Computed values

formula & space group & functional & result \\
\hline
IrTiV$_2$ & F$\bar{4}$3m & r²SCAN & nearest neighbours (Ti–Ir) 2.64 Å; nearest neighbours (Ti–V) 2.64 Å; nearest neighbours (V–V) 2.64 Å \\
TiZnAl6 & P4/mmm & r²SCAN & nearest neighbours (Al–Al) 2.80 Å; nearest neighbours (Ti–Al) 2.80 Å; nearest neighbours (Zn–Al) 2.81 Å \\
Tl2Ca2USe6 & C2/m & r2SCAN+rVV10 & hole mass (at 12° from c) 0.77 m_e; hole mass (at 12° from the normal to the bc plane) 2.9 m_e; hole mass (along b) 3.0 m_e \\
LaRuAs2 & I4/mmm & r²SCAN & mean Bader basin volume (La) 21.6 Å³; mean Bader basin volume (Ru) 17.6 Å³; mean Bader basin volume (As) 23.5 Å³ \\
Cl$_7$Mn$_2$Na$_2$ & C2/m & r2SCAN+U+rVV10 & energy above hull 76 meV/atom; density 2.27 g/cm³ \\
Rh2HfSi & Cmcm & r²SCAN & shear modulus 67.9 GPa; Young's modulus 184 GPa; Poisson ratio 0.36; density 11.3 g/cm³; hydrostatic bulk modulus 216 GPa; universal anisotropy index 3.7 \\
FeHf$_{10}$Sb$_4$Sn & I422 & r²SCAN & states at Fermi level with spin-orbit coupling 0.64 per eV per atom \\
LiO$_4$Pu & P2$_1$/c & r²SCAN & volume 12.9 Å³/atom \\
Nb2NiTe6 & C2/m & r2SCAN+rVV10 & colour CIELAB (L*) 69; colour CIELAB (a*) 3; colour CIELAB (b*) 1; colour CIELAB (C*) 3 \\
AsMnRb & P4/nmm & r2SCAN+rVV10 & electrons per atom (filled shells, Rb 4p) 6.0; band centre from the valence band top (filled shells, Rb 4p) -12.35 eV; electrons per atom (filled shells, Mn 3d) 5.5; band centre from the valence band top (filled shells, Mn 3d) -2.93 eV; electrons per atom (filled shells, As 4s) 1.7; band centre from the valence band top (filled shells, As 4s) -10.29 eV \\
HfLi$_3$S$_8$Y$_3$ & R$\bar{3}$m & r2SCAN + spin-orbit coupling & r2SCAN gap with the coupling 2.06 eV \\
B$_{12}$Ba$_7$Ir$_{12}$ & R$\bar{3}$m & r²SCAN & mean Bader charge (Ba) 1.25 e; mean Bader charge (Ir) -0.69 e; mean Bader charge (B) -0.01 e \\
YScMg2 & Fm-3m & r²SCAN & colour CIELAB (L*) 77; colour CIELAB (a*) 5; colour CIELAB (b*) -6; colour CIELAB (C*) 7 \\
Ca$_2$In$_2$NSr$_2$ & I4$_1$/amd & r²SCAN & states at the Fermi level per eV per atom of its element (Sr 4d) 0.24; states at the Fermi level per eV per atom of its element (Ca 3d) 0.26; states at the Fermi level per eV per atom of its element (In 5s) 0.015; states at the Fermi level per eV per atom of its element (In 5p) 0.52; states at the Fermi level per eV per atom of its element (N 2p) 0.031 \\
Au$_2$GaSrZn & I$\bar{4}$m2 & r²SCAN & states at Fermi level with spin-orbit coupling 0.45 per eV per atom \\
CoIr$_2$Ru & P4/mmm & r²SCAN & volume 13.3 Å³/atom \\